HfZrO₄ (space group Pc), C replacing O complexed with La replacing Zr, ordered alloy, ground-state structure in each charge state
functional: HSE06
remark: not checked against measurements
change in formation energy at a hydrostatic volume change of -1.5% (charge +1, Fermi level at the valence band top): 338 meV
change in formation energy at a hydrostatic volume change of +1.5% (charge +1, Fermi level at the valence band top): -344 meV
change in formation energy at -2% biaxial strain in the (001) plane (charge +1, Fermi level at the valence band top): 796 meV
change in formation energy at +2% biaxial strain in the (001) plane (charge +1, Fermi level at the valence band top): -806 meV
change in formation energy at -1% strain under uniaxial stress along [100] (charge +1, Fermi level at the valence band top): 255 meV
change in formation energy at +1% strain under uniaxial stress along [100] (charge +1, Fermi level at the valence band top): -256 meV

HfO2 (space group Pca21), Y on Hf's site next to interstitial H, in its lowest form at each charge
functional: HSE06
remark: not checked against measurements
change in formation energy at a hydrostatic volume change of -1.5% (charge 0): 165 meV
change in formation energy at a hydrostatic volume change of +1.5% (charge 0): -160 meV
change in formation energy at -2% biaxial strain in the (001) plane (charge 0): 293 meV
change in formation energy at +2% biaxial strain in the (001) plane (charge 0): -254 meV
change in formation energy at -1% strain under uniaxial stress along [100] (charge 0): 42 meV
change in formation energy at +1% strain under uniaxial stress along [100] (charge 0): -36 meV